## trigonal Al1 As1 In1 Sb1 (P3m1, #156)
HSE06 results
calculated largest energy gap near the Fermi level: 0.309 eV
calculated energy of the lowest unoccupied state relative to the highest occupied state: 0.309 eV

## tetragonal Fe9 Ni2 Pt1 (P4/mmm, #123), Cu at the Fe position (next to 8 Fe), substitution level 1/18
PBEsol results
cell parameter a: 3.552 angstrom
cell parameter along the c axis: 10.73 angstrom
average nearest-neighbor distance at the 8-coordinate dopant site: 2.502 angstrom
relative change in volume per atom: -2.437 %

## MgSiO3 post-perovskite (Cmcm)
evGW0@r2SCAN results
calculated largest energy gap near the Fermi level: 8.158 eV
calculated energy of the lowest unoccupied state relative to the highest occupied state: 8.158 eV
lab value: MgSiO3 (enstatite, Pbca): band gap = 8.8 eV (300 K, normal-incidence specular reflectance)

## hexagonal Bi1 In1 Mg14 (P$\bar{6}$m2, #187), Li at the Mg position (next to 1 Bi, 1 In and 10 Mg), substitution level 1/42
r2SCAN results
cell parameter a: 6.412 angstrom
cell parameter along the c axis: 10.26 angstrom
average nearest-neighbor distance at the 12-coordinate dopant site: 3.163 angstrom
relative change in volume per atom: -0.430 %

## Ca2FeReO6 (P21/c), (010) surface, 8.3 Å film
HSE06 results
remark: doubtful
total magnetic moment per atom: 0.30 μ_B/atom

## hexagonal Bi3 Ca5 O12 (P$\bar{6}$2m, #189), neutral vacant Bi site, 40-atom supercell
HSE06 results
electronic density of states near the Fermi level (within about 0.4 eV): 0.163 states/eV per atom

## NpOI (P4/nmm), sheet, 2 layers
rVV10+SOC results
remark: doubtful
calculated energy gap: 0.00 eV

## Ca2Mg3La (P4/mmm)
MACE-MPA-0 (machine-learned potential) results
bulk modulus B: 28 GPa

## Li4ZnN2 (R-3m), neutral N vacancy, 28-atom cell
HSE06 results
remark: doubtful
net μ$_{spin}$ per cell: 0.250 μB
largest local spin magnetic moment μ$_{spin}$: 0.011 μB

## monoclinic Cs1 O3(010) (P2$_1$/c, #14), 9.0 Å slab
SOGGA results
remark: doubtful: the cell's symmetry or starting geometry may have kept it from a lower structure
electronic density of states near the Fermi level (within about 0.2 eV): 0.666 states/eV per atom

## andalusite-type Al$_2$GeO$_5$
HSE06 results
50th-percentile optical transition energy: 14.01 eV

## trigonal Co1 Nb1 Te2 (P3m1, #156), sheet, 2 layers thick
r2SCAN+D3(BJ) results
remark: doubtful
WF: 4.86 eV